DFT results

* NaGaMo2O8 [C2/c]: r2SCAN+SOC magnitude of the valence-band spin splitting 0.00 meV, VB spin-splitting coefficient α 0.00 eV Å, energy separation of the spin-split conduction bands 0.00 meV, conduction-band spin-splitting coefficient α 0.00 eV Å
* C6H9NO4 [P212121]: r2SCAN+SOC magnitude of the valence-band spin splitting 0.00 meV, energy separation of the spin-split conduction bands 0.00 meV
* RbSnBrCl2 [P21/m]: r2SCAN+SOC magnitude of the valence-band spin splitting 0.00 meV, VB spin-splitting coefficient α 0.00 eV Å, energy separation of the spin-split conduction bands 0.00 meV, conduction-band spin-splitting coefficient α 0.00 eV Å
* Ag2CO2Br2 [C2/m]: r2SCAN+SOC magnitude of the valence-band spin splitting 0.00 meV, VB spin-splitting coefficient α 0.00 eV Å, energy separation of the spin-split conduction bands 0.00 meV, conduction-band spin-splitting coefficient α 0.00 eV Å
* BaTc2O8 [C2/m]: r2SCAN+SOC magnitude of the valence-band spin splitting 0.00 meV, VB spin-splitting coefficient α 0.00 eV Å, energy separation of the spin-split conduction bands 0.00 meV, conduction-band spin-splitting coefficient α 0.00 eV Å
* Al2SiTe6 [C2/c]: r2SCAN+SOC magnitude of the valence-band spin splitting 0.00 meV, VB spin-splitting coefficient α 0.00 eV Å, energy separation of the spin-split conduction bands 0.00 meV, conduction-band spin-splitting coefficient α 0.00 eV Å
* C9H9Br2CuN2 [C2/m]: r2SCAN+SOC magnitude of the valence-band spin splitting 0.00 meV, VB spin-splitting coefficient α 0.00 eV Å, energy separation of the spin-split conduction bands 0.00 meV, conduction-band spin-splitting coefficient α 0.00 eV Å
* ReClF3 [P-1]: r2SCAN+SOC magnitude of the valence-band spin splitting 0.00 meV, VB spin-splitting coefficient α 0.00 eV Å, energy separation of the spin-split conduction bands 0.00 meV, conduction-band spin-splitting coefficient α 0.00 eV Å